Task: estimate the r2SCAN+rVV10 result for a top La atom (originally bonded to 9 F) carrying 1 THF on LaF₃ surface with (0001) orientation (in-plane supercell area: 1.33 nm2).
Answer: Bader charge on La 2.39 e, total ligand charge by Bader partitioning 0.05 e, La atom outward displacement 0.08 Å, shortest La-surface bond distance, d_min 2.41 Å and number of bonds still linking the La atom to the surface 9